Calculated properties

A Se-for-Bi substitution (SeBi) in tristrontium dibismuthide (Sr$_3$Bi$_2$) (R$\bar{3}$c) (1/12 substitution) was studied in HSE06, where its calculated widest band gap in the vicinity of the Fermi level equals 0.556 eV and its calculated gap between the highest occupied and lowest unoccupied levels equals 0.000 eV.